Computed values

Crystal	Symmetry	Theory	Incompressibility [GPa]	experiment
ScInN2	R3m	PET-MAD-S 1.6+D3(BJ) (machine-learned potential)	139	-
K3BrCl2F6	C2/m	PET-MAD-S 1.6 (machine-learned potential)	17	-
BiAuLaNa	F-43m	PBEsol	51	-
Al2GaScN4	Pm	PBEsol	178	-
AlPt2Mg	P4/mmm	MACE-MPA-0 (machine-learned potential)	139	-
LuCdAsS	R3m	PET-MAD-S 1.6 (machine-learned potential)	51	-
SnPbNa2Cl6	R3	PBEsol+D3	21	-
silicon(IV) oxide	Pna21	r²SCAN	18	SiO2 (α-quartz): bulk modulus 37.8 GPa (298 K, adiabatic, isotropic average)
AgPtZn2	P4/mmm	PET-MAD-S 1.6 (machine-learned potential)	111	-
Al2ZnCu4Ti	P4/mmm	MACE-MPA-0 (machine-learned potential)	123	-
TaNbC2	I41/amd	PBEsol	333	-
Zn3MgCd2S2Se4	P1	PBEsol	61	-
Ta4Nb4Ni3Pd	I4mm	MACE-MPA-0 (machine-learned potential)	193	-
TaTi2Ru3	P4/mmm	PBEsol	244	-
Ta2TiC2	Immm	HSE06	239	-
Zn3Cd2MgTe6	Pmm2	PET-OMAD-S+D3(BJ) (machine-learned potential)	48	-
TlPF6	R-3	PBEsol	14	-
Ag3Pt2Y	Imm2	PBEsol	144	-
rutile magnesium difluoride	-	r²SCAN	110	bulk modulus 100.13 GPa (rutile, single crystal, 293 K, isothermal, Hill average from single-crystal constants, ultrasonic pulse)
AlGa6Sb7	I-4m2	PET-OMat-S (machine-learned potential)	46	-
Al2SSe2	I41md	PET-OMat-S (machine-learned potential)	27	-
TaCsOBr2Cl2	C2	PBEsol	14	-
ordered ZnSe0.2Te0.8	R3m	PBEsol	52	-
CsK3Se2	P-4m2	PBEsol	16	-
B5N3PAs	Imm2	PET-OMAD-S (machine-learned potential)	247	-
InGaAl4P2As4	Cm	PBEsol	73	-
Ca5Sr3N4Se	Cm	PET-OMat-S (machine-learned potential)	43	-
GdRhH6	R-3m	HSE06	79	-
CuAu2SiTe4	I-4	PET-OMat-S (machine-learned potential)	54	-
PbRbSbBr4Cl2	C2	PET-MAD-S 1.6 (machine-learned potential)	12	-
CaTlAlS4	Cmcm	PBEsol	53	-
SnCuAu2	R3m	PET-OMAD-S (machine-learned potential)	100	-